Simulation summary

crystal  symmetry  system  method  formation enthalpy [eV]
Cs2PtCl4  P4/mmm  neutral V_Cs, 28-atom cell, from the pure elements  DFT (r2SCAN)  4.8
V10Si6C  P-31m  neutral C-on-Si antisite, 34-atom cell, from the pure elements  DFT (r2SCAN)  2.0
WMo2S6  Cm  neutral V_Mo, 36-atom cell, from the pure elements  r2SCAN+D3(BJ)  7.3
Y8Ru  P-62m  neutral Y vacancy (14-fold site), 27-atom cell, Y-rich  PET-OMat-S (machine-learned potential)  2.4